DFT results

PBEsol run on Ti3Mo2Zr3C8 in P3m1 finished: elastic stiffness coefficient c33 = 179.3 GPa, elastic stiffness coefficient c44 = 37.54 GPa, Poisson's ratio (Voigt–Reuss–Hill average) = 0.436, vL (polycrystal) = 6.225 km s⁻¹, transverse elastic wave velocity in the polycrystal = 2.091 km s⁻¹, θD from the mean sound velocity = 294.6 K
PBEsol run on Mg6LaHf in P4/mmm finished: elastic stiffness coefficient c33 = 65.68 GPa, elastic stiffness coefficient c44 = 43.77 GPa, Poisson's ratio (Voigt–Reuss–Hill average) = 0.223, vL (polycrystal) = 4.564 km s⁻¹, transverse elastic wave velocity in the polycrystal = 2.726 km s⁻¹, θD from the mean sound velocity = 313.8 K
PBEsol run on Ca2PtRh3 in R-3m finished: elastic stiffness coefficient c33 = 258.3 GPa, elastic stiffness coefficient c44 = 68.34 GPa, direction-averaged Drude plasma frequency = 4.549 eV, Drude ħω_p (ab-plane component) = 4.539 eV, c-axis Drude plasma frequency = 4.568 eV, mean ρ0 × λ over crystal directions = 11.89 10⁻¹⁶ Ω m²
GFN1-xTB (tight binding) run on WSi5C6 in P3m1 finished: elastic stiffness coefficient c33 = 416.2 GPa, elastic stiffness coefficient c44 = 92.85 GPa, Poisson's ratio (Voigt–Reuss–Hill average) = 0.264, vL (polycrystal) = 8.527 km s⁻¹, transverse elastic wave velocity in the polycrystal = 4.832 km s⁻¹, θD from the mean sound velocity = 705.1 K
BLYP run on KAgTiF6 in P312 finished: elastic stiffness coefficient c33 = 24.13 GPa, elastic stiffness coefficient c44 = 10.60 GPa, Poisson's ratio (Voigt–Reuss–Hill average) = 0.327, vL (polycrystal) = 3.567 km s⁻¹, transverse elastic wave velocity in the polycrystal = 1.808 km s⁻¹, θD from the mean sound velocity = 228.1 K
HSE06 run on AgLa2 in P4/mmm finished: elastic stiffness coefficient c33 = 46.48 GPa, elastic stiffness coefficient c44 = 24.91 GPa, Poisson's ratio (Voigt–Reuss–Hill average) = 0.275, vL (polycrystal) = 2.976 km s⁻¹, transverse elastic wave velocity in the polycrystal = 1.657 km s⁻¹, θD from the mean sound velocity = 173.2 K
rVV10 run on Nb2CSe2 in R-3m finished: elastic stiffness coefficient c33 = 59.78 GPa, elastic stiffness coefficient c44 = 10.87 GPa, Poisson's ratio (Voigt–Reuss–Hill average) = 0.271
PBEsol run on Mg3Mn2HgS6 in P3m1 (remark: not the ground state) finished: elastic stiffness coefficient c33 = 82.77 GPa, elastic stiffness coefficient c44 = 14.60 GPa, highest spin moment of any atom = 4.250 Bohr magnetons, Poisson's ratio (Voigt–Reuss–Hill average) = 0.380, vL (polycrystal) = 4.814 km s⁻¹, transverse elastic wave velocity in the polycrystal = 2.119 km s⁻¹
PBEsol run on InTlS2 in I4/mcm finished: elastic stiffness coefficient c33 = 60.75 GPa, elastic stiffness coefficient c44 = 13.91 GPa, Poisson's ratio (Voigt–Reuss–Hill average) = 0.230, vL (polycrystal) = 2.830 km s⁻¹, transverse elastic wave velocity in the polycrystal = 1.676 km s⁻¹, θD from the mean sound velocity = 188.5 K
PBEsol run on ScZrSnN in P63mc finished: elastic stiffness coefficient c33 = 234.3 GPa, elastic stiffness coefficient c44 = 89.68 GPa, Poisson's ratio (Voigt–Reuss–Hill average) = 0.246, vL (polycrystal) = 6.019 km s⁻¹, transverse elastic wave velocity in the polycrystal = 3.494 km s⁻¹, θD from the mean sound velocity = 452.2 K
PBEsol run on Y3Al4Ge2 in P-62m finished: elastic stiffness coefficient c33 = 141.8 GPa, elastic stiffness coefficient c44 = 68.67 GPa, Poisson's ratio (Voigt–Reuss–Hill average) = 0.243, vL (polycrystal) = 5.633 km s⁻¹, transverse elastic wave velocity in the polycrystal = 3.281 km s⁻¹, θD from the mean sound velocity = 400.4 K
PBEsol run on V3TaRu2 in P4/mmm finished: elastic stiffness coefficient c33 = 371.4 GPa, elastic stiffness coefficient c44 = 83.67 GPa, direction-averaged Drude plasma frequency = 4.469 eV, Drude ħω_p (ab-plane component) = 4.584 eV, c-axis Drude plasma frequency = 4.231 eV, mean ρ0 × λ over crystal directions = 8.578 10⁻¹⁶ Ω m²
PBEsol run on Pd4Au3Al in I4/mmm finished: elastic stiffness coefficient c33 = 221.1 GPa, elastic stiffness coefficient c44 = 90.51 GPa, Poisson's ratio (Voigt–Reuss–Hill average) = 0.377, vL (polycrystal) = 4.226 km s⁻¹, transverse elastic wave velocity in the polycrystal = 1.878 km s⁻¹, θD from the mean sound velocity = 254.1 K
GFN1-xTB (tight binding) run on BeCu2Cl4 in I-42m finished: elastic stiffness coefficient c33 = 46.59 GPa, elastic stiffness coefficient c44 = 14.21 GPa, Poisson's ratio (Voigt–Reuss–Hill average) = 0.366, vL (polycrystal) = 3.930 km s⁻¹, transverse elastic wave velocity in the polycrystal = 1.807 km s⁻¹, θD from the mean sound velocity = 218.2 K
PBEsol run on Pt6InGe in P4/mmm finished: elastic stiffness coefficient c33 = 319.9 GPa, elastic stiffness coefficient c44 = 82.89 GPa, Poisson's ratio (Voigt–Reuss–Hill average) = 0.365, vL (polycrystal) = 4.241 km s⁻¹, transverse elastic wave velocity in the polycrystal = 1.955 km s⁻¹, θD from the mean sound velocity = 263.4 K
PBEsol run on CaLa2InS in P4/mmm finished: elastic stiffness coefficient c33 = 105.9 GPa, elastic stiffness coefficient c44 = 18.72 GPa, Poisson's ratio (Voigt–Reuss–Hill average) = 0.266, vL (polycrystal) = 4.239 km s⁻¹, transverse elastic wave velocity in the polycrystal = 2.393 km s⁻¹, θD from the mean sound velocity = 251.8 K
PBEsol run on SrAlSnH in P3m1 finished: elastic stiffness coefficient c33 = 50.61 GPa, elastic stiffness coefficient c44 = 33.58 GPa, Poisson's ratio (Voigt–Reuss–Hill average) = 0.195, vL (polycrystal) = 4.439 km s⁻¹, transverse elastic wave velocity in the polycrystal = 2.732 km s⁻¹, θD from the mean sound velocity = 323.0 K
PBEsol run on NbVN in P31m finished: elastic stiffness coefficient c33 = 455.8 GPa, elastic stiffness coefficient c44 = 156.8 GPa, Poisson's ratio (Voigt–Reuss–Hill average) = 0.279, vL (polycrystal) = 7.931 km s⁻¹, transverse elastic wave velocity in the polycrystal = 4.392 km s⁻¹, θD from the mean sound velocity = 641.5 K
PBEsol run on Ti5MoCo4 in P4/mmm finished: elastic stiffness coefficient c33 = 318.1 GPa, elastic stiffness coefficient c44 = 50.00 GPa, Poisson's ratio (Voigt–Reuss–Hill average) = 0.381, vL (polycrystal) = 5.977 km s⁻¹, transverse elastic wave velocity in the polycrystal = 2.618 km s⁻¹, θD from the mean sound velocity = 372.6 K
PBEsol run on Na2ThP2 in P-3m1 finished: elastic stiffness coefficient c33 = 60.79 GPa, elastic stiffness coefficient c44 = 30.22 GPa, Poisson's ratio (Voigt–Reuss–Hill average) = 0.240, vL (polycrystal) = 4.411 km s⁻¹, transverse elastic wave velocity in the polycrystal = 2.581 km s⁻¹, θD from the mean sound velocity = 295.3 K
PBEsol run on GaGeSb in P-3m1 finished: elastic stiffness coefficient c33 = 108.0 GPa, elastic stiffness coefficient c44 = 29.06 GPa, Poisson's ratio (Voigt–Reuss–Hill average) = 0.261, empirical-model Hv = 4.661 GPa, vL (polycrystal) = 4.181 km s⁻¹, transverse elastic wave velocity in the polycrystal = 2.378 km s⁻¹
PBEsol run on MgLi2SiTe4 in I-42m finished: elastic stiffness coefficient c33 = 33.56 GPa, elastic stiffness coefficient c44 = 10.56 GPa, Poisson's ratio (Voigt–Reuss–Hill average) = 0.344, vL (polycrystal) = 3.231 km s⁻¹, transverse elastic wave velocity in the polycrystal = 1.574 km s⁻¹, θD from the mean sound velocity = 170.2 K
PBEsol run on Ga2AlNAs2 in P3m1 finished: elastic stiffness coefficient c33 = 184.2 GPa, elastic stiffness coefficient c44 = 35.86 GPa, Poisson's ratio (Voigt–Reuss–Hill average) = 0.308, empirical-model Hv = 5.487 GPa, vL (polycrystal) = 5.192 km s⁻¹, transverse elastic wave velocity in the polycrystal = 2.733 km s⁻¹
HSE06 run on NbMoN in P4/nmm finished: elastic stiffness coefficient c33 = 578.2 GPa, elastic stiffness coefficient c44 = 148.8 GPa, Poisson's ratio (Voigt–Reuss–Hill average) = 0.252, vL (polycrystal) = 7.915 km s⁻¹, transverse elastic wave velocity in the polycrystal = 4.557 km s⁻¹, θD from the mean sound velocity = 654.8 K